compound & space group & system & functional & remark & result & experiment \\
\hline
trisodium oxybromide & Pm3̄m & - & r2SCAN meta-GGA & - & volume 19 Å³/atom & - \\
CaIrO3-type Al2O3 & Cmcm & - & GW (G₀W₀@r2SCAN) & - & theoretical band gap 7.9 eV & Al2O3 (phase not stated): band gap 8.9 eV \\
double perovskite BiLaO₆Sr₂ & - & - & an optimally tuned hybrid with spin-orbit coupling & - & theoretical band gap 4.0 eV & - \\
AlFe₅Si₄ & P4/mmm & interstitial Li atom & DFT (PBEsol) & - & binding energy of one added Li atom -5.20 eV; voltage for one added Li atom -5.20 V; volume that one added Li atom takes up 14.7 Å³; change of the cell's net moment with one Li atom added 0.00 μB & - \\
(111) Ba₇CaO₂₄Zn₁₆ surface & Fmmm & - & r2SCAN meta-GGA & - & surface energy 0.9 J/m2 & - \\
CdMgSe₂ & P4̄m2 & - & r2SCAN meta-GGA & - & bulk modulus 50 GPa & - \\
dicalcium stannate & Pbam & - & evGW0 from r2SCAN & - & least direct gap by evGW0 5.46 eV & band gap 5.05 eV \\
(001) anti-Ruddlesden-Popper Ca₄OSb₂ surface & I4/mmm & - & the study of adsorption in HSE06+D4 (starting from r2SCAN+rVV10's structures) & at this coverage & adsorption energy of H by HSE06+D4 1.47 eV & - \\
BaNi₄O₈ & P1̄ & - & r2SCAN+U & - & net moment 0.0 μB/atom & - \\
Ca5Ge3O11 & P-1 & N on O's site & the study of a defect (r2SCAN, against HSE06's band edges) & - & defect's formation energy in mid-gap, under the growth that favours it 2.11 eV & - \\
Ag₆GeO₈Se & I4₁/amd & - & HSE06 hybrid DFT & - & theoretical band gap 0.7 eV & - \\
(110) BPd₄ surface & C2/c & - & r2SCAN meta-GGA & - & work function 4.7 eV & - \\